DFT results

| formula | space group | system | functional | remark | result |
|---|---|---|---|---|---|
| MnGa3 | P42/mnm | - | PBEsol | - | DOS within ~0.4 eV of EF 0.378 states/eV per atom; spin polarization ratio near the Fermi energy 21.09 %; arithmetic mean of the Voigt and Reuss shear moduli 67.43 GPa; modulus of elasticity (Hill average) 168.2 GPa; c11 190.1 GPa; c12 73.14 GPa |
| Ti2PdSi2 | P4/mbm | neutral Pd antisite on the Ti site (Pd(Ti)), 30-site supercell | PBEsol | doubtful: the average over energy may be far from the value at the Fermi level itself, and can even change the other way | DOS within ~0.4 eV of EF 0.604 states/eV per atom |
| TiTaCo3Cu | R3m | Hf incorporated on the Ti sublattice (Hf(Ti)), site fraction 1/4 | HSE06 | doubtful: the cells may differ in a second way, such as a distortion that only some of them made, so their differences needn't come from the stated change | DOS within ~0.4 eV of EF 0.577 states/eV per atom |
| CaLa5Au6 | Immm | - | MS1 | - | DOS within ~0.4 eV of EF 0.720 states/eV per atom |
| Zr5In3 | P63/mcm | neutral vacant Zr site (Va(Zr)) (8-fold site), 32-site supercell | r2SCAN | - | DOS within ~0.4 eV of EF 1.004 states/eV per atom |
| Ge3Si3C4 | Imm2 | P substituting for Ge (site 1 of 3), 1 in 15 | HSE06 | - | DOS within ~0.4 eV of EF 0.109 states/eV per atom |
| corundum-type Ti2O3 | R-3c | H substituting for O, 16.7% H | PBEsol | doubtful: the average over energy may be far from the value at the Fermi level itself, and can even change the other way | DOS within ~0.4 eV of EF 0.510 states/eV per atom |
| Ba2AgZn3 | Fmmm | Au incorporated on the Ag sublattice (Au(Ag)), site fraction 1/4 | LDA | - | DOS within ~0.4 eV of EF 0.626 states/eV per atom |
| Ta5MoSi8 | Amm2 | - | LDA | - | DOS within ~0.4 eV of EF 0.437 states/eV per atom |
| Sr2Pt3Ga4Sn | P-4m2 | - | HSE06 | - | DOS within ~0.4 eV of EF 0.393 states/eV per atom |
| Ta2W2MoRu5 | P2/m | neutral vacant Ta site (Va(Ta)), 30-site supercell | WC | - | DOS within ~0.4 eV of EF 0.546 states/eV per atom |
| Li2NbOsO6 | R-3 | Te incorporated on the Os sublattice (Te(Os)), site fraction 1/4 | r2SCAN | not the ground state | DOS within ~0.4 eV of EF 0.108 states/eV per atom; spin polarization ratio near the Fermi energy -93.15 %; M_tot per cell 8 μ_B; maximum local spin moment 1.208 μ_B |
| Sr4RuFe3O12 | P4/mmm | neutral Ru-on-Fe antisite (site 1 of 3), 40-atom cell | r2SCAN+rVV10 | - | DOS within ~0.4 eV of EF 0.179 states/eV per atom; spin polarization ratio near the Fermi energy 35.78 %; M_tot per cell 31.15 μ_B; maximum local spin moment 3.808 μ_B |
| MgScZr2C | P4/mmm | - | HISS | - | DOS within ~0.4 eV of EF 0.362 states/eV per atom |
| TiNb | I4/mmm | neutral Nb antisite on the Ti site (Nb(Ti)) (next to 6 Nb and 8 Ti), 32-site supercell | r2SCAN | - | DOS within ~0.4 eV of EF 1.563 states/eV per atom |
| TaW2Mo2Si10 | I4/mmm | Sb incorporated on the Si sublattice (Sb(Si)) (next to 1 Mo, 5 Si and 4 W), with 10% antimony | revTPSS | - | DOS within ~0.4 eV of EF 0.258 states/eV per atom |
| SrCa2Pt9 | C2/m | Hf substituting for Ca, 1 in 6 | HSEsol | - | DOS within ~0.4 eV of EF 0.458 states/eV per atom |
| HfPtSe2Te2 | P-3m1 | I substituting for Te, 1 in 8 | r2SCAN+rVV10+SOC | - | DOS within ~0.4 eV of EF 0.297 states/eV per atom |
| Ca2CuO3 | Immm | Mg incorporated on the Cu sublattice (Mg(Cu)), site fraction 1/5 | LDA | - | DOS within ~0.4 eV of EF 0.127 states/eV per atom |
| Sr2Cu4GeAs3 | C222 | Hf incorporated on the Sr sublattice (Hf(Sr)), site fraction 1/6 | GAM | - | DOS within ~0.4 eV of EF 0.250 states/eV per atom |
| WTlOBr4 | P-1 | S incorporated on the O sublattice (S(O)), site fraction 1/4 | rVV10 | - | DOS within ~0.4 eV of EF 0.541 states/eV per atom |
| Pt2Se3Te | P1 | - | r2SCAN | - | DOS within ~0.4 eV of EF 0.271 states/eV per atom |
| TaW2MoSe8 | Cm | - | r2SCAN+D3(BJ) | - | DOS within ~0.4 eV of EF 0.252 states/eV per atom |
| Hf3Zr4TiN8 | R-3m | Cl incorporated on the N sublattice (Cl(N)) (next to 3 Hf and 3 Zr), site fraction 1/16 | r2SCAN+SOC | - | DOS within ~0.4 eV of EF 0.345 states/eV per atom |
| In3N2As | P3m1 | P incorporated on the N sublattice (P(N)) (site 1 of 2), site fraction 1/8 | r2SCAN | - | DOS within ~0.4 eV of EF 0.122 states/eV per atom |
| MoPt4 | I4/mmm | Ag substituting for Pt (next to 12 Pt), 5% Ag | PBEsol | - | DOS within ~0.4 eV of EF 0.922 states/eV per atom |
| Mg3HfNi8 | Cm | neutral vacant Ni site (Va(Ni)) (site 1 of 4), 36-site supercell | r2SCAN | - | DOS within ~0.4 eV of EF 0.836 states/eV per atom |
| TiWCN | P3 | neutral vacant Ti site (Va(Ti)) (site 3 of 3), 36-site supercell | PBEsol | - | DOS within ~0.4 eV of EF 0.400 states/eV per atom |
| SnSi5C4Ge2 | Pm | - | PBEsol | - | DOS within ~0.4 eV of EF 0.172 states/eV per atom |
| TaNbCo6 | P4/mmm | - | MS1 | - | DOS within ~0.4 eV of EF 0.626 states/eV per atom |
| Ag2Cu3NiSn2 | Pmm2 | - | BLYP | - | DOS within ~0.4 eV of EF 0.360 states/eV per atom |
| SrAu3Zn2 | P6/mmm | Li incorporated on the Zn sublattice (Li(Zn)), with 25% lithium | HISS+SOC | doubtful | DOS within ~0.4 eV of EF 0.299 states/eV per atom |